Computed values

When the reaction of Ta(OH)2Br3 with H2O to form Ta(OH)3Br2 and HBr in the gas phase is calculated with r2SCAN-D4//ωB97X-D3(BJ) (remark: the same calculation in ωB97M-V missed its lab check on transition metals' reaction enthalpies), the enthalpy change of the reaction at 298 K is -2.1 kJ/mol.
We ran PBE0-D3(BJ)//ωB97X-D3(BJ) on the reaction of WOF3I with HI to form WOF2I2 and HF in the gas phase (remark: the same calculation in ωB97M-V missed its lab check on transition metals' reaction enthalpies) and found that its enthalpy change of the reaction at 298 K is 19.6 kJ/mol.
When the gas-phase protolysis Ti(N(CH3)2)2Cl2 + CH3OH → Ti(N(CH3)2)2(CH3O)Cl + HCl is calculated with r2SCAN-D4//ωB97X-D3(BJ) (remark: the same calculation in ωB97M-V missed its lab check on transition metals' reaction enthalpies), the enthalpy change of the reaction at 298 K is 16.7 kJ/mol.
We ran ωB97M-V//ωB97X-D3(BJ) on the vapor-phase protonolysis MeCpPtMe3 + CH3SH → Pt(CH3S)(CH3)3 + MeCpH (MeCpH: 1-methylcyclopentadiene) (remark: this method missed its lab check on transition metals' reaction enthalpies) and found that its enthalpy change of the reaction at 298 K is 90.2 kJ/mol, its free enthalpy of reaction ΔrG at 100 °C and 1 bar is 81.5 kJ/mol, its free enthalpy of reaction ΔrG at 200 °C and 1 bar is 79.1 kJ/mol, its free enthalpy of reaction ΔrG at 300 °C and 1 bar is 76.8 kJ/mol and its free enthalpy of reaction ΔrG at 400 °C and 1 bar is 74.5 kJ/mol.
When the gas-phase abstraction Ga(C2H5)3 + CF3 → Ga(CH3CH)(C2H5)2 + CHF3 is calculated with ωB97M-V//ωB97X-D3(BJ), the enthalpy change of the reaction at 298 K is -54.0 kJ/mol, the free enthalpy of reaction ΔrG at 100 °C and 1 bar is -56.3 kJ/mol, the free enthalpy of reaction ΔrG at 200 °C and 1 bar is -57.0 kJ/mol, the free enthalpy of reaction ΔrG at 300 °C and 1 bar is -57.7 kJ/mol and the free enthalpy of reaction ΔrG at 400 °C and 1 bar is -58.4 kJ/mol.
We ran PBE0-D3(BJ)//ωB97X-D3(BJ) on the exchange reaction WBr5(g) + SiH(CH3)3(g) → WHBr4(g) + SiBr(CH3)3(g) (remark: not checked against measurements; strong spin-orbit coupling is left out) and found that its enthalpy change of the reaction at 298 K is -34.5 kJ/mol.
We ran CCSD(T)//ωB97X-D3(BJ) on the reaction of SiHI2OCH3 with CH3OH to form SiI2(OCH3)2 and H2 in the gas phase and found that its enthalpy change of the reaction at 298 K is -107.5 kJ/mol.
When the formation of Pt(SiF2CH3)(CH3)(CO)2 from Pt(CH3)2(CO)2 and SiF2 via gas-phase insertion is calculated with r2SCAN-D4//ωB97X-D3(BJ) (remark: the same calculation in ωB97M-V missed its lab check on transition metals' reaction enthalpies), the enthalpy change of the reaction at 298 K is -252.4 kJ/mol.
When the gas-phase protolysis IrCl3 + HCOOH → Ir(HCOO)Cl2 + HCl is calculated with ωB97M-V//ωB97X-D3(BJ) (remark: this method missed its lab check on transition metals' reaction enthalpies; strong spin-orbit coupling is left out), the enthalpy change of the reaction at 298 K is -28.9 kJ/mol, the free enthalpy of reaction ΔrG at 100 °C and 1 bar is -14.2 kJ/mol, the free enthalpy of reaction ΔrG at 200 °C and 1 bar is -10.6 kJ/mol, the free enthalpy of reaction ΔrG at 300 °C and 1 bar is -7.3 kJ/mol and the free enthalpy of reaction ΔrG at 400 °C and 1 bar is -4.1 kJ/mol.
We ran PBE0-D3(BJ)//ωB97X-D3(BJ) on the gas-phase ligand exchange Ir(Me-amd)(CO)2 + AlCl3 → IrCl(CO)2 + Al(Me-amd)Cl2 (Me-amd: N,N'-dimethylacetamidinate) (remark: not checked against measurements) and found that its enthalpy change of the reaction at 298 K is -5.2 kJ/mol.
When the gas-phase abstraction Ta(CH3)3Cl2 + OH → Ta(CH2)(CH3)2Cl2 + H2O is calculated with PBE0-D3(BJ)//ωB97X-D3(BJ) (remark: the same calculation in ωB97M-V missed its lab check on transition metals' reaction enthalpies), the enthalpy change of the reaction at 298 K is -85.6 kJ/mol.
When the gas-phase protolysis Mo(N(CH3)2)4 + HI → Mo(N(CH3)2)3I + HN(CH3)2 is calculated with r2SCAN-D4//ωB97X-D3(BJ) (remark: the same calculation in ωB97M-V missed its lab check on transition metals' reaction enthalpies), the enthalpy change of the reaction at 298 K is -71.9 kJ/mol.
When the exchange reaction Mo(CH2CHCH2)4(g) + Zn(C2H5)2(g) → Mo(CH2CHCH2)3(C2H5)(g) + Zn(CH2CHCH2)(C2H5)(g) is calculated with PW6B95-D3(BJ)//ωB97X-D3(BJ) (remark: not checked against measurements), the enthalpy change of the reaction at 298 K is 48.3 kJ/mol.
We ran r2SCAN-D4//ωB97X-D3(BJ) on the gas-phase protolysis MgCp2 + HCl → MgCpCl + CpH and found that its enthalpy change of the reaction at 298 K is -41.0 kJ/mol.
We ran PBE0-D3(BJ)//ωB97X-D3(BJ) on the gas-phase protolysis WOCl3F + HF → WOCl2F2 + HCl (remark: the same calculation in ωB97M-V missed its lab check on transition metals' reaction enthalpies) and found that its enthalpy change of the reaction at 298 K is -20.4 kJ/mol.
When the gas-phase ligand exchange Al(CH3)2Cl + SnCl4 → Al(CH3)Cl2 + Sn(CH3)Cl3 is calculated with ωB97M-V//ωB97X-D3(BJ) (remark: not checked against measurements), the enthalpy change of the reaction at 298 K is -87.9 kJ/mol, the free enthalpy of reaction ΔrG at 100 °C and 1 bar is -91.6 kJ/mol, the free enthalpy of reaction ΔrG at 200 °C and 1 bar is -92.7 kJ/mol, the free enthalpy of reaction ΔrG at 300 °C and 1 bar is -93.7 kJ/mol and the free enthalpy of reaction ΔrG at 400 °C and 1 bar is -94.8 kJ/mol.
We ran PW6B95-D3(BJ)//ωB97X-D3(BJ) on the exchange reaction BH(CH3)2(g) + AlH3(g) → BH2CH3(g) + AlH2(CH3)(g) (remark: not checked against measurements) and found that its enthalpy change of the reaction at 298 K is 10.9 kJ/mol.
When gas-phase SiH3N(CH3)2 + CH3CH2OH ⟶ SiH2(N(CH3)2)(OCH2CH3) + H2 is calculated with ωB97M-V//ωB97X-D3(BJ), the enthalpy change of the reaction at 298 K is -106.3 kJ/mol, the free enthalpy of reaction ΔrG at 100 °C and 1 bar is -84.7 kJ/mol, the free enthalpy of reaction ΔrG at 200 °C and 1 bar is -78.5 kJ/mol, the free enthalpy of reaction ΔrG at 300 °C and 1 bar is -72.5 kJ/mol and the free enthalpy of reaction ΔrG at 400 °C and 1 bar is -66.6 kJ/mol.
When the exchange reaction Ti(CH3)Cl3(g) + SiH(CH3)3(g) → TiH(CH3)Cl2(g) + SiCl(CH3)3(g) is calculated with PBE0-D3(BJ)//ωB97X-D3(BJ) (remark: not checked against measurements), the enthalpy change of the reaction at 298 K is 78.3 kJ/mol.
We ran PW6B95-D3(BJ)//ωB97X-D3(BJ) on the reaction of Rh(CH2CHCH2)3 with PH3 to form Rh(CH2CHCH2)2(PH2) and CH3CHCH2 in the gas phase (remark: the same calculation in ωB97M-V missed its lab check on transition metals' reaction enthalpies) and found that its enthalpy change of the reaction at 298 K is -21.5 kJ/mol.
We ran r2SCAN-D4//ωB97X-D3(BJ) on the reaction of RhCl3 with CH3CH2OH to form Rh(CH3CH2O)Cl2 and HCl in the gas phase (remark: the same calculation in ωB97M-V missed its lab check on transition metals' reaction enthalpies; a ground state's spin is unsure) and found that its enthalpy change of the reaction at 298 K is -5.7 kJ/mol.
When the gas-phase ligand exchange Cu(dmap)2 + AlCl3 → Cu(dmap)Cl + Al(dmap)Cl2 (dmap: 1-dimethylamino-2-propoxide) is calculated with PW6B95-D3(BJ)//ωB97X-D3(BJ) (remark: not checked against measurements), the enthalpy change of the reaction at 298 K is -128.0 kJ/mol.
When the reaction of CrO2Cl2 with CH3OH to form CrO2(CH3O)Cl and HCl in the gas phase is calculated with CCSD(T)//ωB97X-D3(BJ) (remark: the same calculation in ωB97M-V missed its lab check on transition metals' reaction enthalpies), the enthalpy change of the reaction at 298 K is -9.6 kJ/mol.
We ran r2SCAN-D4//ωB97X-D3(BJ) on the reaction of TaHCl4 with H2 to form TaH2Cl3 and HCl in the gas phase (remark: the same calculation in ωB97M-V missed its lab check on transition metals' reaction enthalpies) and found that its enthalpy change of the reaction at 298 K is 143.3 kJ/mol.